Mo(CH2CHCHCH2)(CH2CHCCH2)* → Mo(CH2CHCHCH2)* + CH2CHCCH2* on Mo(110); RPBE//rev-vdW-DF2 (remark: this method puts whole depositions too far uphill); reaction energy E_rxn, non-interacting separate adsorbates -0.48 eV
the reaction AlHBr* → AlBr* + H* on W(110); RPBE//rev-vdW-DF2 (remark: this method puts whole depositions too far uphill); reaction energy E_rxn, non-interacting separate adsorbates -0.17 eV
*IrCl3 + *Al → *IrCl2 + *AlCl on Ir(111); rev-vdW-DF2 (remark: this method puts whole depositions too far uphill; a bond is so stretched that an adsorbate may be little more than its pieces); reaction energy E_rxn, non-interacting separate adsorbates -1.28 eV
hydroxylated α-cristobalite SiO2(101) with 4.9 single silanols per nm², reaction O-AlMe(OiPr)* → O-AlHMe* + Me2C=O (β-hydride elimination; following O-H* + AlMe2(OiPr) → O-AlMe(OiPr)* + CH4; the grafted Al is bonded to one O and one OH of the surface), cell cross-section 1.63 nm² parallel to the surface; ωB97M-V//r2SCAN+rVV10 (remark: not checked against measurements); ΔE to the non-interacting products (reaction energy) 2.71 eV; energy change of reaction to the separated products at the most favorable site identified 2.56 eV; reaction energy, final state = products on the surface before desorption 1.86 eV; desorption energy of the gaseous product 0.85 eV
bare Cu(111), reaction [C2H5O]* + MoCl5 → Cl* + [C2H5O]MoCl4* at a full inhibitor layer of ethanol (bound by EtOH → C2H5O* + ½ H2; 4.7 per nm²), 1.48 nm² cell; rev-vdW-DF2//r2SCAN+rVV10 (remark: not checked against measurements); adsorbed-product state energy with respect to the isolated reactants -2.54 eV; overall energy change of reaction from isolated reactants to isolated products -1.22 eV
*CH3NC + *O → *CH2NC + *OH on Ru(0001); rev-vdW-DF2 (remark: not checked against measurements); reaction energy E_rxn, non-interacting separate adsorbates 0.72 eV
AlCl* + H* -> Al* + HCl* on IrAl(110) (Al/Ir termination); RPBE//rev-vdW-DF2 (remark: this method puts whole depositions too far uphill); reaction energy E_rxn, non-interacting separate adsorbates 2.47 eV
amorphous hydrogenated silicon carbide (a-SiC:H) containing 42 at.% hydrogen (Si40C44H60 model), reaction Si-CH3 + HF → Si-F + CH4 of one molecule with one Si-CH3 bond, at one 1.88 Å bond picked for a low transition state, with the attacked Si bonded to 2 C and 2 Si, and the leaving C to 3 H and 1 Si at angles of 108°, 109° and 114° to the bond; rev-vdW-DF2 on r2SCAN+rVV10 geometries (remark: the same calculation in r2SCAN+rVV10 missed its lab check on reaction energies; the glass is a bond-switching model); energy change on reaction (starting from the free gas and the empty glass, by-product lost to the gas phase, negative if energetically favoured) -1.63 eV
amorphous Al2O3 film surface with an areal OH density of 7.2/nm², reaction O-H* + APTES → O-Si(OEt)2(C3H8N)* + EtOH (APTES = (3-aminopropyl)triethoxysilane), cell footprint 1.11 nm²; rev-vdW-DF2//r2SCAN+rVV10 (remark: not checked against measurements; one patch of a glass that a learned potential made; the slab has a lower form); adsorbed-product state energy with respect to the isolated reactants -2.57 eV; overall energy change of reaction from isolated reactants to isolated products -1.60 eV; E(separated products) − E(separated reactants), with the surface annealed -1.84 eV; desorption energy of the gaseous by-product 0.97 eV
Si(111), with one H on each top Si atom, etch step (*Si)SiHF2 → *SiH + SiF2(g) (SiF2 leaving), 1.15 nm² cell; HSE06-D3(BJ)//r2SCAN+rVV10 (remark: r2SCAN+rVV10 missed its lab check on desorption); ΔEr for forming the separated products 1.88 eV; product desorption energy 0.35 eV
dissociation of SiH3OC(CH3)(CHC(CH3)(O))* into acac* and SiH3* on Si-terminated RhSi(011) (MnP structure, b < a < c setting), acac: acetylacetonate; r2SCAN+rVV10//rev-vdW-DF2 (remark: not checked against measurements; a lower, chelated state may have been missed); reaction energy E_rxn, non-interacting separate adsorbates -0.85 eV
clean (100) surface of TiN, reaction iPrOH → C3H7O* + H* (by C-H scission, with the H going to the surface's N; iPrOH = isopropanol), cell footprint 1.16 nm²; r2SCAN+rVV10 (remark: not checked against measurements; its electronic state is in doubt); adsorbed-product state energy with respect to the isolated reactants 0.11 eV
the reaction HCN* → CH* + N* on N-terminated ε-TaN(10-11); rev-vdW-DF2 (remark: not checked against measurements); reaction energy E_rxn, non-interacting separate adsorbates -0.38 eV
Mo(NH)Cl4_ads → MoCl4_ads + NH_ads on Mo2N(001) (β phase, Mo/N surface termination); r2SCAN+rVV10//rev-vdW-DF2 (remark: this method puts whole depositions too far uphill; may include the slab's own magnetism); reaction energy E_rxn, non-interacting separate adsorbates -0.81 eV
reaction SiH2SiH2* → 2 SiH2* on Si-terminated hexagonal MoSi2(10-11); r2SCAN+rVV10//rev-vdW-DF2 (remark: not checked against measurements); reaction energy E_rxn, non-interacting separate adsorbates -0.27 eV
OSiO* → SiO* + O* on the Si-terminated C54-TiSi2(111) surface; optB88-vdW//rev-vdW-DF2 (remark: not checked against measurements); reaction energy E_rxn, non-interacting separate adsorbates 0.17 eV